Calculated properties

Formula	Space group	Theory	Polycrystalline transverse sound velocity [km/s]	Debye temperature from elastic constants [K]
ordered Zn$_{0.5}$Hg$_{0.5}$Se	Cm, no. 8	MACE-MPA-0 (machine-learned potential)	1.605	178.6
ordered LaSe$_{0.5}$S$_{1.5}$	Imm2, no. 44	MACE-MPA-0+D3(BJ) (machine-learned potential)	1.936	219.6
Y3ScGa2Se6	Cm	r²SCAN	2.379	272.0
Al8IrNi2Rh4Ru	Imm2	MACE-MPA-0 (machine-learned potential)	3.425	481.0
Zr$_{12}$Ir$_{2}$Te$_{3}$Se	P$\bar{6}$, no. 174	PET-OMat-S (machine-learned potential)	2.228	267.4
Zr$_{2}$TiNi$_{4}$Ge$_{4}$	Immm, no. 71	MACE-MPA-0 (machine-learned potential)	3.265	440.1
Mo$_{2}$NiPd$_{11}$Zn$_{2}$	I4/mmm, no. 139	PET-OMat-S (machine-learned potential)	2.544	345.4
SrLa$_{3}$Pd$_{4}$As$_{4}$	C2/m, no. 12	r²SCAN	2.252	265.1
Ru2BiPb3	C2/m	GGA-PBEsol	1.654	187.6
MnAgIn$_{2}$Se$_{2}$S$_{2}$	Fmm2, no. 42	MACE-MPA-0 (machine-learned potential)	1.339	150.8
CaCu3Si3GeO12	R-3	B3LYP	5.476	874.7
FeCoPd$_{2}$AsP	I2$_{1}$2$_{1}$2$_{1}$, no. 24	MACE-MPA-0 (machine-learned potential)	2.369	335.4
Nb$_{3}$MoAl$_{4}$	I4mm, no. 107	r²SCAN	3.320	431.6
Al$_{3}$B$_{2}$P$_{4}$As	Cm, no. 8	GGA-PBEsol	4.657	599.9
Hf$_{5}$Zr$_{7}$Fe$_{2}$Ni$_{2}$	C2, no. 5	PET-OMat-S (machine-learned potential)	2.104	261.9
NaLi$_{2}$Rh$_{3}$S$_{6}$	R$\bar{3}$, no. 148	PET-OMat-S (machine-learned potential)	2.734	354.5
Cd3HgMg2O6	P1	MACE-MPA-0 (machine-learned potential)	2.051	276.7
BaSrIn$_{4}$P$_{4}$	P2/m, no. 10	r²SCAN	2.696	295.3
Y4Sn3Si5	C2	GGA-PBEsol	1.957	233.4
Mg$_{2}$Y$_{2}$AgAu$_{3}$	I4mm, no. 107	MACE-MPA-0 (machine-learned potential)	1.747	210.6
Lu$_{4}$PdAuCu$_{2}$	Pm, no. 6	PET-OMat-S (machine-learned potential)	1.635	198.3
Hf$_{2}$Zr$_{4}$Sn$_{2}$Ge	Amm2, no. 38	SevenNet-0 (machine-learned potential)	1.526	183.4
Sc2C3N6	C2/m	GGA-PBEsol	4.408	664.5
Ba$_{3}$Os$_{2}$RuRh$_{3}$P$_{6}$	F222, no. 22	PET-MAD-S 1.6 (machine-learned potential)	2.451	298.7